Simulation summary

We ran one-shot HSE06 on r2SCAN+rVV10 orbitals and geometries on a vacuum-separated ZrO$_{2}$ (100) slab containing 6 cation planes and constructed from the antipolar orthorhombic structure (space group Pbca) (indexed on a 10.1 × 5.3 × 5.1 Å cell, with 1 × (O replaced by 2 F) on each face per 27 Å² cell) (remark: not checked against measurements; the bare film is only metastable) and found that its total-energy change per oxygen atom of the bare film replaced by 2 F, with uptake of HF and release of H$_{2}$O (exothermic if negative) is -2.418 eV and its change in ionization potential relative to the bare film (from the bulk VBM, averaged over both surfaces) is 1.23 eV. When a free-standing Hf$_{0.5}$Zr$_{0.5}$O$_{2}$ slab (parent phase: polar orthorhombic Pca21, orientation: (011), cation layers: 8) (polar axis c, Hf and Zr in alternate planes, with 3 × (O replaced by NH) on each face per 37 Å² cell) is calculated with one-shot HSE06 on r2SCAN+rVV10 orbitals and geometries (remark: not checked against measurements; includes the effect of the field from its faces' net charge; the bare film is only metastable; it may have no barrier to the lower form; only metastable), the ΔE$_{rxn}$ of the bare slab with NH$_{3}$, evolving H$_{2}$O, per O exchanged for NH (negative if exothermic) is 0.939 eV.